Computed values

We ran DFT-PBEsol on ReFe4 (I4/mmm) and found that its c13 is 213.4 GPa, its c33 is 328.0 GPa, its c44 is 160.7 GPa, its maximum local spin moment is 2.433 μ_B, its Voigt-Reuss-Hill Poisson ratio ν_VRH is 0.308 and its polycrystalline longitudinal sound velocity is 5.736 km s⁻¹.

We ran DFT-PBEsol on TiGe2O6 (P-31m) and found that its c13 is 150.2 GPa, its c33 is 329.8 GPa, its c44 is 167.0 GPa, its Voigt-Reuss-Hill Poisson ratio ν_VRH is 0.254, its polycrystalline longitudinal sound velocity is 8.689 km s⁻¹ and its transverse elastic wave velocity in the polycrystal is 4.992 km s⁻¹.

When AlGeO3 (P-31m) is calculated with optPBE-vdW, the c13 is 61.83 GPa, the c33 is 191.9 GPa, the c44 is 39.10 GPa, the Voigt-Reuss-Hill Poisson ratio ν_VRH is 0.279, the polycrystalline longitudinal sound velocity is 7.355 km s⁻¹ and the transverse elastic wave velocity in the polycrystal is 4.070 km s⁻¹.

When InB4P4Sb (I-4) is calculated with DFT-r2SCAN, the c13 is 75.41 GPa, the c33 is 237.5 GPa, the c44 is 125.1 GPa, the Voigt-Reuss-Hill Poisson ratio ν_VRH is 0.178, the theoretical Vickers hardness (H_v, empirical model) is 15.64 GPa and the polycrystalline longitudinal sound velocity is 7.700 km s⁻¹.

When In2Al5As5P2 (R3m) is calculated with DFT-PBEsol, the c13 is 38.46 GPa, the c33 is 137.2 GPa, the c44 is 31.89 GPa, the Voigt-Reuss-Hill Poisson ratio ν_VRH is 0.278, the theoretical Vickers hardness (H_v, empirical model) is 5.522 GPa and the polycrystalline longitudinal sound velocity is 5.430 km s⁻¹.

We ran DFT-PBEsol on LiMgSb (P6_3mc) and found that its c13 is 16.63 GPa, its c33 is 42.47 GPa, its c44 is 15.16 GPa, its Voigt-Reuss-Hill Poisson ratio ν_VRH is 0.285, its polycrystalline longitudinal sound velocity is 3.950 km s⁻¹ and its transverse elastic wave velocity in the polycrystal is 2.166 km s⁻¹.

We ran DFT-PBEsol on PtCu (P4/nmm) and found that its c13 is 198.1 GPa, its c33 is 232.2 GPa, its c44 is 113.1 GPa, its Voigt-Reuss-Hill Poisson ratio ν_VRH is 0.349, its polycrystalline longitudinal sound velocity is 4.446 km s⁻¹ and its transverse elastic wave velocity in the polycrystal is 2.143 km s⁻¹.

We ran DFT-PBEsol on ordered Cs0.5K0.5MgAs (P4mm) and found that its c13 is 12.71 GPa, its c33 is 24.13 GPa, its c44 is 9.61 GPa, its Voigt-Reuss-Hill Poisson ratio ν_VRH is 0.223, its polycrystalline longitudinal sound velocity is 3.433 km s⁻¹ and its transverse elastic wave velocity in the polycrystal is 2.050 km s⁻¹.

We ran DFT-PBEsol on MgZn2WO6 (R3) and found that its c13 is 91.91 GPa, its c33 is 235.9 GPa, its c44 is 66.50 GPa, its Voigt-Reuss-Hill Poisson ratio ν_VRH is 0.293, its polycrystalline longitudinal sound velocity is 6.057 km s⁻¹ and its transverse elastic wave velocity in the polycrystal is 3.276 km s⁻¹.

We ran DFT-HSE06 on HfZrO (P3m1) and found that its c13 is 114.6 GPa, its c33 is 316.6 GPa, its c44 is 120.0 GPa, its Voigt-Reuss-Hill Poisson ratio ν_VRH is 0.244, its polycrystalline longitudinal sound velocity is 5.735 km s⁻¹ and its transverse elastic wave velocity in the polycrystal is 3.339 km s⁻¹.

We ran DFT-PBEsol on ZnAg2TiS4 (I-4) and found that its c13 is 64.71 GPa, its c33 is 82.90 GPa, its c44 is 15.99 GPa, its Voigt-Reuss-Hill Poisson ratio ν_VRH is 0.408, its polycrystalline longitudinal sound velocity is 4.479 km s⁻¹ and its transverse elastic wave velocity in the polycrystal is 1.762 km s⁻¹.

When Ba2Ca2As2O (I4/mmm) is calculated with DFT-PBEsol, the c13 is 22.22 GPa, the c33 is 86.88 GPa, the c44 is 23.23 GPa, the Voigt-Reuss-Hill Poisson ratio ν_VRH is 0.230, the polycrystalline longitudinal sound velocity is 4.455 km s⁻¹ and the transverse elastic wave velocity in the polycrystal is 2.639 km s⁻¹.

We ran vdW-DF2 on Cs2PbH4 (I4/mmm) and found that its c13 is 7.40 GPa, its c33 is 31.18 GPa, its c44 is 6.56 GPa, its Voigt-Reuss-Hill Poisson ratio ν_VRH is 0.258, its polycrystalline longitudinal sound velocity is 2.607 km s⁻¹ and its transverse elastic wave velocity in the polycrystal is 1.490 km s⁻¹.

When Ta2Ti3CN4 (P-6m2) is calculated with DFT-PBEsol, the c13 is 104.1 GPa, the c33 is 786.0 GPa, the c44 is 124.4 GPa, the maximum local spin moment is 0.285 μ_B, the Voigt-Reuss-Hill Poisson ratio ν_VRH is 0.248 and the polycrystalline longitudinal sound velocity is 7.537 km s⁻¹.

When HgAlSBr (P3m1) is calculated with rVV10, the c13 is 7.41 GPa, the c33 is 29.34 GPa, the c44 is 4.43 GPa and the Voigt-Reuss-Hill Poisson ratio ν_VRH is 0.293.

We ran DFT-PBEsol on ScSeF (P63/mmc) and found that its c13 is 57.31 GPa, its c33 is 170.2 GPa, its c44 is 64.94 GPa, its Voigt-Reuss-Hill Poisson ratio ν_VRH is 0.288, its polycrystalline longitudinal sound velocity is 5.946 km s⁻¹ and its transverse elastic wave velocity in the polycrystal is 3.244 km s⁻¹.

We ran HISS on Na2SnGeCl6 (R3) and found that its c13 is 3.06 GPa, its c33 is 8.16 GPa, its c44 is 4.10 GPa, its Voigt-Reuss-Hill Poisson ratio ν_VRH is 0.255, its polycrystalline longitudinal sound velocity is 2.161 km s⁻¹ and its transverse elastic wave velocity in the polycrystal is 1.239 km s⁻¹.

When Ga2CO (I-42d) is calculated with DFT-PBEsol, the c13 is 117.8 GPa, the c33 is 240.9 GPa, the c44 is 109.5 GPa, the Voigt-Reuss-Hill Poisson ratio ν_VRH is 0.285, the polycrystalline longitudinal sound velocity is 6.641 km s⁻¹ and the transverse elastic wave velocity in the polycrystal is 3.639 km s⁻¹.

We ran HSEsol on NbPt2 (I4/mmm) and found that its c13 is 186.8 GPa, its c33 is 518.3 GPa, its c44 is 102.7 GPa and its Voigt-Reuss-Hill Poisson ratio ν_VRH is 0.355.

When Ba2CaRuSe6 (I4/m) is calculated with DFT-PBEsol, the c13 is 24.72 GPa, the c33 is 93.16 GPa, the c44 is 8.20 GPa, the maximum local spin moment is 0.102 μ_B, the Voigt-Reuss-Hill Poisson ratio ν_VRH is 0.382 and the polycrystalline longitudinal sound velocity is 3.604 km s⁻¹.

When SrMgSe2 (R3m) is calculated with DFT-PBEsol, the c13 is 26.62 GPa, the c33 is 121.3 GPa, the c44 is 28.68 GPa, the Voigt-Reuss-Hill Poisson ratio ν_VRH is 0.267, the polycrystalline longitudinal sound velocity is 4.501 km s⁻¹ and the transverse elastic wave velocity in the polycrystal is 2.538 km s⁻¹.

When CaMg2P2 (P-3m1) is calculated with DFT (LDA), the c13 is 33.39 GPa, the c33 is 105.7 GPa, the c44 is 52.26 GPa, the Voigt-Reuss-Hill Poisson ratio ν_VRH is 0.211, the polycrystalline longitudinal sound velocity is 7.189 km s⁻¹ and the transverse elastic wave velocity in the polycrystal is 4.352 km s⁻¹.

When Pb3SnO6 (R-3) is calculated with DFT (LDA), the c13 is 55.58 GPa, the c33 is 177.6 GPa, the c44 is 56.85 GPa, the Voigt-Reuss-Hill Poisson ratio ν_VRH is 0.282, the polycrystalline longitudinal sound velocity is 4.303 km s⁻¹ and the transverse elastic wave velocity in the polycrystal is 2.371 km s⁻¹.

We ran DFT-HSE06 on ZrMnPt (P4/nmm) (remark: not the ground state) and found that its c13 is 97.73 GPa, its c33 is 153.2 GPa, its c44 is 67.56 GPa, its maximum local spin moment is 4.480 μ_B, its Voigt-Reuss-Hill Poisson ratio ν_VRH is 0.312 and its polycrystalline longitudinal sound velocity is 4.405 km s⁻¹.

When BaPt2In (R-3m) is calculated with DFT-PBEsol, the c13 is 22.67 GPa, the c33 is 87.35 GPa, the c44 is 15.97 GPa, the Drude ħω_p (rms average over x, y and z) is 4.720 eV, the in-plane Drude plasma frequency is 5.587 eV and the mean ρ_0 × λ over crystal directions is 17.42 10⁻¹⁶ Ω m².

When Cu2Bi2O2SSe (P4mm) is calculated with PBEsol+D3(BJ), the c13 is 80.35 GPa, the c33 is 119.7 GPa, the c44 is 48.73 GPa and the Voigt-Reuss-Hill Poisson ratio ν_VRH is 0.314.

When ordered Ga0.2Al0.8Sb (I-4) is calculated with DFT-PBEsol, the c13 is 39.79 GPa, the c33 is 80.78 GPa, the c44 is 37.46 GPa, the Voigt-Reuss-Hill Poisson ratio ν_VRH is 0.268, the theoretical Vickers hardness (H_v, empirical model) is 4.440 GPa and the polycrystalline longitudinal sound velocity is 4.540 km s⁻¹.

We ran DFT-PBEsol on Sc2AgC (R-3m) and found that its c13 is 75.66 GPa, its c33 is 111.8 GPa, its c44 is 42.20 GPa, its Drude ħω_p (rms average over x, y and z) is 3.774 eV, its in-plane Drude plasma frequency is 4.101 eV and its intraband plasma energy for polarisation parallel to the c axis is 3.014 eV.

When MoPd3 (I4/mmm) is calculated with DFT-HSE06, the c13 is 182.0 GPa, the c33 is 325.4 GPa, the c44 is 129.5 GPa, the Voigt-Reuss-Hill Poisson ratio ν_VRH is 0.320, the polycrystalline longitudinal sound velocity is 5.554 km s⁻¹ and the transverse elastic wave velocity in the polycrystal is 2.859 km s⁻¹.

When HgGeCl6 (R-3) is calculated with DFT-PBEsol, the c13 is 20.33 GPa, the c33 is 59.14 GPa, the c44 is 3.74 GPa, the Voigt-Reuss-Hill Poisson ratio ν_VRH is 0.403 and the polycrystalline longitudinal sound velocity is 2.763 km s⁻¹.

We ran DFT-HSE06 on W2IrCo (P4/mmm) and found that its c13 is 210.0 GPa, its c33 is 582.5 GPa, its c44 is 213.5 GPa, its Voigt-Reuss-Hill Poisson ratio ν_VRH is 0.268, its polycrystalline longitudinal sound velocity is 5.626 km s⁻¹ and its transverse elastic wave velocity in the polycrystal is 3.168 km s⁻¹.

When ScZr3 (P-6m2) is calculated with DFT-HSE06, the c13 is 50.93 GPa, the c33 is 141.0 GPa, the c44 is 46.78 GPa, the Voigt-Reuss-Hill Poisson ratio ν_VRH is 0.256, the polycrystalline longitudinal sound velocity is 5.216 km s⁻¹ and the transverse elastic wave velocity in the polycrystal is 2.986 km s⁻¹.